Calculated properties

The etch step (*Ge)(*GeH)2Ge• + CF4(g) → (*Ge)(*GeH)2GeF + CF3(g) (the dangling bond taking F from CF4) on Ge(110) surface with each topmost Ge atom bonded to one H atom (lateral cell size: 1.36 nm²) was studied in transition-state theory on RPBE//r²SCAN+rVV10 (remark: r2SCAN+rVV10 missed its lab check on barriers; semilocal DFT tends to lower or remove radicals' barriers), where its log10 of the rate of passage through the TS in s⁻¹ per free site from the gas-phase reactant at 1 Torr and 25 °C equals -20.9, its log10 of the rate of passage through the TS in s⁻¹ per free site from the gas-phase reactant at 1 Torr and 250 °C equals -10.4 and its log10 of the rate of passage through the TS in s⁻¹ per free site from the gas-phase reactant at 1 Torr and 600 °C equals -4.6.
The reaction O-Ni(C5H5)* + N2H4 → O-Ni(NHNH2)* + CpH (co-reactant's ligand exchange; following O-H* + NiCp2 → O-Ni(C5H5)* + CpH; the grafted Ni is bonded to one O of the surface) on alpha-cristobalite SiO2 (101) surface, single silanol coverage 4.9 /nm² (1.63 nm² simulation cell) was studied in transition-state theory on r²SCAN+rVV10 (remark: this method missed its lab check on barriers; the products lie above the transition state), where its log rate (base 10, s⁻¹ per free site) with the gas at 1 Torr as the initial state, at 300 °C equals -2.2, its log rate (base 10, s⁻¹ per free site) with the gas at 1 Torr as the initial state, at 400 °C equals -1.8, its log10(k/s⁻¹) from the adsorbed state at 100 °C equals -7.4, its log10(k/s⁻¹) from the adsorbed state at 200 °C equals -3.2, its log10(k/s⁻¹) from the adsorbed state at 300 °C equals -0.4 and its log10(k/s⁻¹) from the adsorbed state at 400 °C equals 1.5.
The etch step (*Si)2(*SiF)SiF + NF3(g) → (*Si)(*SiF)SiF2 + *Si(NF2) (NF3 breaking the Si-Si back bond) on Si(100)-2×1 with the dangling bond of every dimer atom saturated by one F (lateral cell size: 1.18 nm²) was studied in transition-state theory on r²SCAN+rVV10 (remark: this method missed its lab check on barriers; a lower path may exist; other bonds change too), where its log10 of the rate of passage through the TS in s⁻¹ per free site from the gas-phase reactant at 1 Torr and 25 °C equals -1.9, its log10 of the rate of passage through the TS in s⁻¹ per free site from the gas-phase reactant at 1 Torr and 250 °C equals 0.0, its log10 of the rate of passage through the TS in s⁻¹ per free site from the gas-phase reactant at 1 Torr and 600 °C equals 1.2, its log10(k/s⁻¹) for barrier crossing from the adsorbed state at 25 °C equals 4.6, its log10(k/s⁻¹) for barrier crossing from the adsorbed state at 250 °C equals 8.1 and its log10(k/s⁻¹) for barrier crossing from the adsorbed state at 600 °C equals 9.9.
Within transition-state theory on RPBE//r²SCAN+rVV10, the reaction SiH2Cl2(g) → SiHCl2* + H* (dissociative adsorption) at the two atoms of one dimer (bare Si and bare Si) on otherwise H-covered 3C-SiC(001)-2×1 (1.52 nm² cell) (remark: r2SCAN+rVV10 missed its lab check on barriers; a barrierless path may exist) is found to have a log rate (base 10, s⁻¹ per free site) with the gas at 1 Torr as the initial state, at 1100 °C of -0.7, a log rate (base 10, s⁻¹ per free site) with the gas at 1 Torr as the initial state, at 1350 °C of -0.3 and a log rate (base 10, s⁻¹ per free site) with the gas at 1 Torr as the initial state, at 1600 °C of 0.0.
Within transition-state theory on RPBE//r²SCAN+rVV10, the reaction As(CH3)3(g) → As(CH3)2* + CH3* (dissociative adsorption; As(CH3)2 goes to the P atom and CH3 to the In atom) at two bonded surface atoms (bare In and bare P) on clean InP(110) surface (computational cell spanning 1.47 nm^2) (remark: r2SCAN+rVV10 missed its lab check on barriers; a higher saddle may lie on the way; a lower path may exist) is found to have a lg(r/s⁻¹) per vacant site for reaction from the gas phase at 400 °C and 1 Torr of -15.5, a lg(r/s⁻¹) per vacant site for reaction from the gas phase at 550 °C and 1 Torr of -12.3, a lg(r/s⁻¹) per vacant site for reaction from the gas phase at 700 °C and 1 Torr of -10.0 and a log10(k/s⁻¹) from the adsorbed state at 400 °C of -5.1.
The ligand transfer F* + AlCl(CH3)2 → CH3* + AlFCl(CH3), which hands CH3 to a top Si atom (originally bonded to 3 N and 1 F) on β-phase Si3N4(0001) with surface densities of 6.0 nm⁻² for fluorine and 6.0 nm⁻² for NH (in-plane supercell area: 1.50 nm2) was studied in transition-state theory on ωB97M-V//r²SCAN+rVV10 with a CCSD(T) cluster correction (remark: r2SCAN+rVV10 missed its lab check on barriers; a higher saddle may lie on the way), where its lg(r/s⁻¹) per free surface site at 150 °C, starting from the gas at a pressure of 1 Torr equals -13.5, its lg(r/s⁻¹) per free surface site at 250 °C, starting from the gas at a pressure of 1 Torr equals -11.2, its lg(r/s⁻¹) per free surface site at 350 °C, starting from the gas at a pressure of 1 Torr equals -9.6, its log10(k/s⁻¹) from the adsorbed state at 150 °C equals -11.1, its log10(k/s⁻¹) from the adsorbed state at 250 °C equals -6.8 and its log10(k/s⁻¹) from the adsorbed state at 350 °C equals -3.9.
Within transition-state theory on r²SCAN+rVV10, the reaction SiH2Cl2(g) → SiHCl2* + H* (dissociative adsorption; SiHCl2 goes to the B atom and H to the Ge atom) at the two atoms of one dimer (bare Ge and bare B) on clean Ge(001)-2×1 (2.56 nm² cell) (remark: this method missed its lab check on barriers; a higher saddle may lie on the way; one fragment hasn't reached its own site; the saddle covers only a later part of the step) is found to have a log rate (base 10, s⁻¹ per free site) with the gas at 1 Torr as the initial state, at 400 °C of 4.3, a log rate (base 10, s⁻¹ per free site) with the gas at 1 Torr as the initial state, at 500 °C of 4.0, a decadic logarithm of the kinetic constant in 1/s from the starting configuration of the reaction path at 300 °C of 9.9, a decadic logarithm of the kinetic constant in 1/s from the starting configuration of the reaction path at 400 °C of 10.4 and a decadic logarithm of the kinetic constant in 1/s from the starting configuration of the reaction path at 500 °C of 10.7.
Within transition-state theory on r²SCAN+rVV10, the etch step H2O2(g) → H2O (near the surface, with no covalent bond to it) + O (on its neighbour Si and a further Si), with the surface's Si-Si parted (the first reaction of H2O2 near the Ge-Si back bond of (*Si)2(*SiH)GeH) on 2×1-reconstructed Si0.5Ge0.5(100) surface, one H per dimer atom (near the site: one Si atom starts bonded to Si at 2.35, Ge at 2.38, Ge at 2.40, Ge at 2.41 Å, 1.22 nm² cell) (remark: this method missed its lab check on barriers; another bond may react more easily; one random arrangement of the alloy) is found to have a lg(r/s⁻¹) per free surface site at 25 °C, starting from the gas at a pressure of 1 Torr of -2.6, a lg(r/s⁻¹) per free surface site at 250 °C, starting from the gas at a pressure of 1 Torr of -0.5, a lg(r/s⁻¹) per free surface site at 600 °C, starting from the gas at a pressure of 1 Torr of 0.9, a log10(k/s⁻¹) from the adsorbed state at 25 °C of 2.6, a log10(k/s⁻¹) from the adsorbed state at 250 °C of 6.6 and a log10(k/s⁻¹) from the adsorbed state at 600 °C of 8.7.
Within transition-state theory on HSE06-D3(BJ)//r²SCAN+rVV10, the reaction CBr4(g) → CBr3* + Br* (dissociative adsorption; CBr3 goes to the As atom and Br to the Ga atom) at two top atoms that face each other across a trough (bare Ga and bare As) on clean GaAs(110) surface (1.35 nm² simulation cell) (remark: r2SCAN+rVV10 missed its lab check on barriers; a spin crossing wasn't calculated; its electronic state is in doubt) is found to have a log rate (base 10, s⁻¹ per free site) with the gas at 1 Torr as the initial state, at 400 °C of 3.2, a log rate (base 10, s⁻¹ per free site) with the gas at 1 Torr as the initial state, at 550 °C of 3.0, a log rate (base 10, s⁻¹ per free site) with the gas at 1 Torr as the initial state, at 700 °C of 2.9, a log10(k/s⁻¹) from the adsorbed state at 400 °C of 8.8, a log10(k/s⁻¹) from the adsorbed state at 550 °C of 9.6 and a log10(k/s⁻¹) from the adsorbed state at 700 °C of 10.2.
The ligand transfer F* + SiCl4 → Cl* + SiFCl3, which hands Cl to a top Zr atom (originally bonded to 6 F; already with 1 Cl in place of as many F) on β-phase ZrF4(100) (in-plane supercell area: 1.54 nm2) was studied in transition-state theory on ωB97M-V//r²SCAN+rVV10 (remark: r2SCAN+rVV10 missed its lab check on barriers), where its lg(r/s⁻¹) per free surface site at 150 °C, starting from the gas at a pressure of 1 Torr equals -4.3, its lg(r/s⁻¹) per free surface site at 250 °C, starting from the gas at a pressure of 1 Torr equals -3.4, its lg(r/s⁻¹) per free surface site at 350 °C, starting from the gas at a pressure of 1 Torr equals -2.8, its log10(k/s⁻¹) from the adsorbed state at 150 °C equals 0.9, its log10(k/s⁻¹) from the adsorbed state at 250 °C equals 2.9 and its log10(k/s⁻¹) from the adsorbed state at 350 °C equals 4.3.
Within transition-state theory on HSE06-D3(BJ)//r²SCAN+rVV10, the reaction H2(g) + C2H5* → H* + C2H6(g) (exchange with a surface group; the molecule's H atom bonds to the surface group's C atom, and the rest of the molecule stays on the surface) at a surface In atom on otherwise uncovered (11-20) surface of InN (H on an adjacent N, 1.40 nm² surface cell) (remark: not checked against measurements) is found to have a log rate (base 10, s⁻¹ per free site) with the gas at 1 Torr as the initial state, at 400 °C of -6.9, a log rate (base 10, s⁻¹ per free site) with the gas at 1 Torr as the initial state, at 550 °C of -5.1 and a log rate (base 10, s⁻¹ per free site) with the gas at 1 Torr as the initial state, at 700 °C of -3.7.
The reaction Zn(C2H5)2(g) + H* → ZnC2H5* + C2H6(g) (exchange with a surface group; the molecule's C atom bonds to the surface group's H atom, and the rest of the molecule stays on the surface) at a surface N adatom on GaN(0001)-2×2, N adatom structure, H-covered (1.05 nm² simulation cell) was studied in transition-state theory on RPBE//r²SCAN+rVV10 (remark: not checked against measurements; a lower path may exist), where its log rate (base 10, s⁻¹ per free site) with the gas at 1 Torr as the initial state, at 700 °C equals -8.2, its log rate (base 10, s⁻¹ per free site) with the gas at 1 Torr as the initial state, at 900 °C equals -6.4 and its log rate (base 10, s⁻¹ per free site) with the gas at 1 Torr as the initial state, at 1100 °C equals -5.1.
Within transition-state theory on RPBE//r²SCAN+rVV10, the etch step CH3Cl(g) → CH3 (on 1 As) + Cl (on 1 In) (CH3Cl breaking its C-Cl bond) on In0.5Ga0.5As(110) (clean surface) (lateral cell size: 1.46 nm²) (remark: not checked against measurements; the alloy is an ordered stand-in) is found to have a log10 of the rate of passage through the TS in s⁻¹ per free site from the gas-phase reactant at 1 Torr and 25 °C of -12.0, a log10 of the rate of passage through the TS in s⁻¹ per free site from the gas-phase reactant at 1 Torr and 250 °C of -5.9 and a log10 of the rate of passage through the TS in s⁻¹ per free site from the gas-phase reactant at 1 Torr and 600 °C of -2.5.
Within transition-state theory on RPBE//r²SCAN+rVV10, the ligand transfer F* + HI → I* + HF, which hands I to a top Al atom (originally bonded to 2 O and 2 F) on fluorinated α-Al2O3(0001), with 10.2 F per nm² (1.37 nm² cell) (remark: r2SCAN+rVV10 missed its lab check on barriers; a lower path may exist; the starting site has a lower form) is found to have a lg(r/s⁻¹) per free surface site at 150 °C, starting from the gas at a pressure of 1 Torr of -6.1, a lg(r/s⁻¹) per free surface site at 250 °C, starting from the gas at a pressure of 1 Torr of -4.5 and a lg(r/s⁻¹) per free surface site at 350 °C, starting from the gas at a pressure of 1 Torr of -3.3.
The ligand transfer F* + PCl3 → Cl* + PFCl2, which hands Cl to a top Hf atom (originally bonded to 5 F and 3 O) on fluorinated monoclinic HfO2(-111), with 18.3 F per nm² (1.31 nm² cell) was studied in transition-state theory on ωB97M-V//r²SCAN+rVV10 (remark: r2SCAN+rVV10 missed its lab check on barriers; a lower path may exist; the starting site has a lower form; the surface is metastable, as it has a lower form), where its lg(r/s⁻¹) per free surface site at 150 °C, starting from the gas at a pressure of 1 Torr equals -11.9, its lg(r/s⁻¹) per free surface site at 250 °C, starting from the gas at a pressure of 1 Torr equals -9.5, its lg(r/s⁻¹) per free surface site at 350 °C, starting from the gas at a pressure of 1 Torr equals -7.9, its log10(k/s⁻¹) from the adsorbed state at 150 °C equals -6.4, its log10(k/s⁻¹) from the adsorbed state at 250 °C equals -2.9 and its log10(k/s⁻¹) from the adsorbed state at 350 °C equals -0.5.
The reaction GaCl(g) + H* → GaHCl* (insertion in a surface bond) at a surface Al atom on H-passivated AlN(0001) (0.75 ML H coverage, 1.00 nm² surface cell) was studied in transition-state theory on HSE06-D3(BJ)//r²SCAN+rVV10 (remark: not checked against measurements; a lower path may exist; other bonds change too), where its log rate (base 10, s⁻¹ per free site) with the gas at 1 Torr as the initial state, at 1100 °C equals 2.1, its log rate (base 10, s⁻¹ per free site) with the gas at 1 Torr as the initial state, at 1350 °C equals 2.1 and its log rate (base 10, s⁻¹ per free site) with the gas at 1 Torr as the initial state, at 1600 °C equals 2.1.
Within transition-state theory on rev-vdW-DF2//r²SCAN+rVV10, the ligand transfer F* + HCOOH → HCOO* + HF, which hands HCOO to a top Hf atom (originally bonded to 6 F) on HfF4(100) (in-plane supercell area: 1.52 nm2) (remark: r2SCAN+rVV10 missed its lab check on barriers; the products lie above the transition state) is found to have a lg(r/s⁻¹) per free surface site at 350 °C, starting from the gas at a pressure of 1 Torr of 2.1, a log10(k/s⁻¹) from the adsorbed state at 150 °C of -0.9, a log10(k/s⁻¹) from the adsorbed state at 250 °C of 1.7 and a log10(k/s⁻¹) from the adsorbed state at 350 °C of 3.4.
The etch step CF3I(g) → CF2 (on 1 Ga) + F (on 1 Ga) + I (on 1 P) (CF3I breaking its C-I bond) on unpassivated GaP(110) surface (in-plane supercell area: 1.25 nm2) was studied in transition-state theory on HSE06-D3(BJ)//r²SCAN+rVV10 (remark: not checked against measurements), where its lg(r/s⁻¹) per free surface site at 250 °C, starting from the gas at a pressure of 1 Torr equals -6.1, its lg(r/s⁻¹) per free surface site at 600 °C, starting from the gas at a pressure of 1 Torr equals -2.7, its log10(k/s⁻¹) from the adsorbed state at 25 °C equals -12.6, its log10(k/s⁻¹) from the adsorbed state at 250 °C equals -1.7 and its log10(k/s⁻¹) from the adsorbed state at 600 °C equals 4.2.
Within transition-state theory on RPBE//r²SCAN+rVV10, the reaction AsH3(g) → AsH2* + H* (dissociative adsorption) at two atoms of one trimer (bare As and bare As) on bare InAs(111)B-(2×2) (1.92 nm² simulation cell) (remark: r2SCAN+rVV10 missed its lab check on barriers) is found to have a log rate (base 10, s⁻¹ per free site) with the gas at 1 Torr as the initial state, at 400 °C of -10.1, a log rate (base 10, s⁻¹ per free site) with the gas at 1 Torr as the initial state, at 550 °C of -7.6 and a log rate (base 10, s⁻¹ per free site) with the gas at 1 Torr as the initial state, at 700 °C of -5.8.
The reaction OH* + NH3 → NH2* + H2O (surface group's replacement) on a-InGaZnO4 at a surface coverage of 6.9 OH/nm² (computational cell spanning 1.16 nm^2) was studied in transition-state theory on r²SCAN+rVV10 (remark: not checked against measurements; a higher saddle may lie on the way; one patch of a glass that a learned potential made; the barrier may be largely the molecule's release from another site; the products lie above the transition state), where its lg(r/s⁻¹) per vacant site for reaction from the gas phase at 200 °C and 1 Torr equals 3.5, its lg(r/s⁻¹) per vacant site for reaction from the gas phase at 300 °C and 1 Torr equals 3.2, its lg(r/s⁻¹) per vacant site for reaction from the gas phase at 400 °C and 1 Torr equals 2.9, its log10(k/s⁻¹) from the adsorbed state at 100 °C equals 1.9, its log10(k/s⁻¹) from the adsorbed state at 200 °C equals 4.1 and its log10(k/s⁻¹) from the adsorbed state at 300 °C equals 5.5.